DFT results

reaction Al(dmap)(CH3)* → Al(dmap)* + CH3* on Al/Ni-terminated NiAl(110) precovered with 3.2 Al(CH3) per nm², 0.94 nm² cell, dmap: 1-dimethylamino-2-propoxide / harmonic transition-state theory on rev-vdW-DF2 (remark: this method missed its lab check on clean surfaces' barriers) / log10(k_1/s⁻¹), forward step, T = 200 °C 1.7 / log10(k_1/s⁻¹), forward step, T = 300 °C 3.8 / log10(k_1/s⁻¹), forward step, T = 400 °C 5.2 / log10(k_rev/s⁻¹) at 300 °C, per site at unit coverages 8.7
α-cristobalite SiO2(101) slab bearing 4.9 single silanols (≡Si-OH) per square nanometer of surface, band of the umbrella of CH3 bonded to Si (2 modes per cell) at the reacting site after the step O-H* + SiMe3(OEt) → O-SiMe2(OEt)* + CH4, 1.6 nm² cell / r²SCAN+rVV10 (remark: such values missed their lab check in r2SCAN+rVV10; the product may have lower forms) / intensity-weighted average harmonic wavenumber 1279 1/cm / harmonic vibrational frequency upon H-to-D isotopic substitution 1018 1/cm
amorphous In-Ga-Zn oxide (In:Ga:Zn = 1:4:1), O atom (bonded to 1 In, 2 Ga and 1 Zn; 3.16 Å from the defect) at an O vacancy holding one H (charge +1; as H on metal; the missing O was bonded to 1 In and 2 Ga; nearest metals Ga at 1.8 Å, Ga at 1.9 Å, In at 2.4 Å, Ga at 3.2 Å and Ga at 3.5 Å) / HSE06 on r²SCAN geometries (remark: such values missed their lab check; a learned potential made the glass) / ¹⁷O quadrupole coupling C_Q (eQV_zz/h) -4.85 MHz
amorphous-phase GaF3, ligand transfer F* + SiCl2(CH3)2 → Cl* + SiFCl(CH3)2, which hands Cl to a top Ga atom (originally bonded to 5 F), 1.39 nm² cell / HSE06-D3(BJ)//r²SCAN+rVV10 (remark: r2SCAN+rVV10 missed its lab check on barriers; one site of one small amorphous model) / activation energy from the adsorbed state 0.31 eV / energy of the transition state relative to the isolated reactants -0.25 eV / reverse activation energy from the adsorbed products 0.93 eV
alpha-Al2O3 (R-3c), F on O's site next to N on O's site, charge +1, spin 1/2, about C1 symmetry, nucleus: N with 4 Al at 1.88 to 2.10 Å, part of the defect and with the most spin / DD-PBE0 on HSE06 geometries / isotropic part of the nitrogen-14 hyperfine tensor 21.3 MHz / ¹⁴N dipolar HFCC A_dip (A∥ = A_iso + 2A_dip) 38.8 MHz / ¹⁴N nuclear quadrupole coupling constant 6.08 MHz / N↑ − N↓ in the atom's Voronoi cell 0.828 electrons
CH2CH2OH* on (CH3)3CN-precovered Mo(110), 2.9 (CH3)3CN nm⁻², 1.75 nm² cell / RPBE//rev-vdW-DF2 (remark: the same calculation in rev-vdW-DF2 missed its lab check on clean surfaces; the clean surface was searched harder than the layer; the clean surface's cell may differ in width) / adsorption energy penalty vs. the clean surface (positive = weaker binding) 1.25 eV
Ni/Si-terminated NiSi(111) with one Si atom 4.9 Å below the surface replaced by Zr, axes b < a < c / rev-vdW-DF2 (remark: this method missed its lab check on pure metals) / ΔE_sub (Zr from Zr(s), Si to Si(s)) 0.63 eV
MeOH adsorbed on GaN(0001), with three Cl for every four top Ga atoms, coverage 0.95 per nm², intact / rev-vdW-DF2//r²SCAN+rVV10 (remark: not checked against measurements; the slab has an unscreened polarization field; at best metastable, as a reacted form is lower in r2SCAN+rVV10) / energy of adsorption, negative when adsorption is favorable -0.38 eV
gas-phase pre-insertion complex of IrH(PF3)4 and SiH2 leading to Ir(SiH3)(PF3)4, singlet / PBE0-D3(BJ)//ωB97X-D3(BJ) (remark: not checked against measurements) / enthalpy change from the free reactants at 298 K -75.0 kJ mol⁻¹
cubic scandium oxide (Ia-3), F–H defect pair (F(O)–H(i)), charge -1, C1 symmetry, local vibrational mode: the highest of 3 / PBEsol at r²SCAN's lattice / ω_harm (80-site cell, 1 k-point) 1360 1/cm
reaction Ir(MeCp)(chd)* → Ir(cyclo[C(CH2)CHCHCHCH])(chd)* + H* on Ir(111), chd: 1,3-cyclohexadiene / harmonic transition-state theory on r²SCAN+rVV10//rev-vdW-DF2 (remark: the same calculation in rev-vdW-DF2 missed its lab check on barriers; an adsorbate's ring lies on the surface, and has nearly left its metal) / log10(k_rev/s⁻¹) at 300 °C, per site at unit coverages -18.0
tetragonal P42/nmc HfO2 with Si and Ce substituting 3.12% and 3.12% of the cations, respectively, stress-free, one quasi-random Hf30SiCeO64 cell / PBEsol (remark: not checked against measurements; the tetragonal cell is distorted, and is tetragonal only on average) / calculated band gap (counting any defect levels) 2.20 eV
aqueous cleavage of the Si-H bond of Si-H at a corner of a ten-atom cage cut from silicon and capped with H, as on a (111) face (a cluster model of silicon) by water (helped by NH3), 3 further explicit waters, etchant at 1 mol/L, associative path / ωB97M-V/SMD//B3LYP-D4 (remark: this method missed its lab check) / activation free energy at 25 °C (largest rise from the reactants or any earlier minimum) 115.9 kJ mol⁻¹ / lg(k/s⁻¹) per bond from Eyring theory at 25 °C and c(etchant) = 1 mol/L -7.5 / log10 of the dilute-limit bimolecular TST rate constant per bond in M⁻¹ s⁻¹ at 25 °C -7.5
hydroxylated (-111) surface of monoclinic HfO2 with 2.3 terminal OH/nm² and 2.3 bridging OH/nm², band of the bend of OH bonded to two Hf (the 3rd highest in wavenumber of 5 such; 2 modes per cell) at the reacting site after the step O-H* + TiCl4 → O-TiCl3* + HCl, 1.3 nm² cell / r²SCAN+rVV10 (remark: not checked against measurements; the product may have lower forms) / IR band intensity per simulation cell (electric field along the surface normal) 18 km/mol
RhAl (rhodium aluminide) (Pm-3m), Mo diffusion by exchange with a vacancy, on Al's site, paired with a vacancy of Al / r2SCAN (remark: not checked against measurements; activation energies built on it missed their lab check) / migration barrier in all three dimensions 3.12 eV / highest saddle-point energy for solute jumps, relative to the most stable solute–vacancy pair 3.12 eV
Zr(cyclo[C(CH3)CHCCHCH])(MeCp) adsorbed on Al-terminated D023-ZrAl3(110) / r²SCAN+rVV10//rev-vdW-DF2 (remark: the same calculation in rev-vdW-DF2 missed its lab check; an adsorbate's ring lies on the surface, and has nearly left its metal) / formation energy relative to Zr(s), CH4(g) and H2(g) 10.91 eV